A 2D sheet of In2Sb4Te9 (space group Cm) (number of layers: 1) was studied in rev-vdW-DF2 (remark: doubtful), where its ionization energy equals 5.30 eV.
The (010) surface plane of PbSnSTe (space group P21/m) (film thickness 6.5 Å) was studied in DFT (LDA), where its electron affinity equals 4.26 eV.
A neutral Ir vacancy (next to 2 Fe, 8 Ir and 2 Pt) in FeIr6Pt (space group P4/mmm) (32-atom cell) was studied in DFT-r2SCAN (remark: doubtful), where its net spin moment of the cell equals 13.14 μB.
Within DFT-r2SCAN, a neutral aluminum antisite on the nickel site in Pt3Ni2CuAl6 intermetallic (space group Cmmm) (24-atom cell, chemical potentials of the pure elements) is found to have a formation energy of 1.37 eV.
Within N12, a lithium substitutional on zinc in YRh2Zn3 intermetallic (space group P6/mmm) (substituted fraction x = 1/18) is found to have a density of states within about 0.4 eV of the Fermi level of 0.657 states/eV per atom.
The (100) surface of Ta3Mo5 (space group I4mm) (11.2 Å film) was studied in PET-OMAD-S (machine-learned potential), where its surface energy equals 2.95 J/m2.
Ca2MgPt2 (space group Immm) was studied in DFT-r2SCAN, where its volume equals 22.0 Å³/atom.
Within DFT-r2SCAN, a silver substitutional on ruthenium in magnesium ruthenium germanide MgRu2Ge2 (space group I4/mmm) (substituted fraction x = 1/10) is found to have a lattice constant a of 4.200 Å, a lattice constant c of 9.723 Å, a mean distance from the doped site to its 4 nearest neighbours of 2.564 Å and a change in volume per atom of 1.231 %.
Within HISS, Y substituting for Ta in LaTaO4 (space group Cmc21) (1 in 4) is found to have a theoretical widest gap near the Fermi level of 5.945 eV and a theoretical gap between filled and empty levels of 5.945 eV.
A beryllium substitutional on nickel (14-fold site) in Ti3Ni4 intermetallic (space group R-3) (substituted fraction x = 1/16) was studied in DFT-PBEsol, where its substitution energy equals 0.52 eV.
A neutral selenium vacancy defect (site 1 of 2) in MgPb3S2Se2 (space group Pmm2) (cell size N_atoms = 32) was studied in DFT-r2SCAN, where its mean outward shift of the defect site's first shell of neighbours equals -0.042 Å and its largest shift of a host atom equals 0.315 Å.
A neutral selenium vacancy defect (next to 2 Bi and 1 In) in Bi2InSe4I (space group C2/m) (24-atom cell, chemical potentials of the pure elements) was studied in PET-MAD-S 1.6 (machine-learned potential), where its formation energy equals 2.04 eV.